First-principles data

formula	system	functional	remark	result
clean Si(001)-(2×1)	reaction Si2Cl6(g) → Si2Cl5* + Cl* (dissociative adsorption; the two halves go to the two atoms of one dimer) at whichever two nearby dimer atoms give the lowest path (bare Si and bare Si), surface supercell of 2.36 nm²	transition-state theory on HSE06-D3(BJ)//r2SCAN+rVV10	r2SCAN+rVV10 missed its lab check on barriers; a lower path may exist	log10 of the rate of crossing the barrier in s⁻¹ (from the gas at 1 Torr, per free site, 400 °C) 2.9; log10 of the rate of crossing the barrier in s⁻¹ (from the gas at 1 Torr, per free site, 600 °C) 2.4; log10 of the rate of crossing the barrier in s⁻¹ (from the gas at 1 Torr, per free site, 800 °C) 2.1; log10 of the rate of crossing the barrier in s⁻¹ (from the gas at 1 Torr, per free site, 1000 °C) 1.9; log10 of the rate constant of crossing the barrier in s⁻¹ (from the adsorbed state, 400 °C) 8.4; log10 of the rate constant of crossing the barrier in s⁻¹ (from the adsorbed state, 600 °C) 9.3
α-cristobalite SiO<sub>2</sub>(101) terminated by 4.9 non-geminal single silanol groups per nm²	reaction O-Hf(NEtMe)2(OH)* + H2O → O-Hf(NEtMe)(OH)2* + HNEtMe (co-reactant's ligand exchange; following O-H* + Hf(NEtMe)4 → O-Hf(NEtMe)3* + HNEtMe and then O-Hf(NEtMe)3* + H2O → O-Hf(NEtMe)2(OH)* + HNEtMe; the grafted Hf is bonded to one O and one OH of the surface), surface supercell of 1.63 nm²	transition-state theory on r2SCAN+rVV10	this method missed its lab check on barriers; a lower path may exist	log10 of the rate of crossing the barrier in s⁻¹ (from the gas at 1 Torr, per free site, 300 °C) 4.7; log10 of the rate of crossing the barrier in s⁻¹ (from the gas at 1 Torr, per free site, 400 °C) 4.2; log10 of the rate constant of crossing the barrier in s⁻¹ (from the adsorbed state, 100 °C) 6.9; log10 of the rate constant of crossing the barrier in s⁻¹ (from the adsorbed state, 200 °C) 8.0; log10 of the rate constant of crossing the barrier in s⁻¹ (from the adsorbed state, 300 °C) 8.7; log10 of the rate constant of crossing the barrier in s⁻¹ (from the adsorbed state, 400 °C) 9.3
clean Si(001)-2×1	reaction NH3(g) → NH2* + H* (dissociative adsorption; NH2 goes to the Si atom and H to the Ge atom) at neighbouring atoms of two dimers in one row (bare Si and bare Ge), 2.36 nm² cell	transition-state theory on rev-vdW-DF2//r2SCAN+rVV10	r2SCAN+rVV10 missed its lab check on barriers; a state with two lone dangling bonds may have a lower, spin-polarized form	log10 of the rate of crossing the barrier in s⁻¹ (from the gas at 1 Torr, per free site, 600 °C) 4.4; log10 of the rate of crossing the barrier in s⁻¹ (from the gas at 1 Torr, per free site, 800 °C) 4.0; log10 of the rate of crossing the barrier in s⁻¹ (from the gas at 1 Torr, per free site, 1000 °C) 3.7
β-Si<sub>3</sub>N<sub>4</sub>(0001) with a NH<sub>2</sub> coverage of 6.0 nm⁻² and a NH coverage of 6.0 nm⁻²	etch step (*N)2(*NH)SiF + FNO(g) → (*N)2SiF2 + *NH(NO) (FNO breaking the Si-N back bond (to *NH)), cell area 1.50 nm²	transition-state theory on HSE06-D3(BJ)//r2SCAN+rVV10	r2SCAN+rVV10 missed its lab check on barriers; a lower path may exist	log10 of the rate of crossing the barrier in s⁻¹ (from the gas at 1 Torr, per free site, 25 °C) -22.1; log10 of the rate of crossing the barrier in s⁻¹ (from the gas at 1 Torr, per free site, 250 °C) -12.6; log10 of the rate of crossing the barrier in s⁻¹ (from the gas at 1 Torr, per free site, 600 °C) -7.4; log10 of the rate constant of crossing the barrier in s⁻¹ (from the adsorbed state, 25 °C) -12.3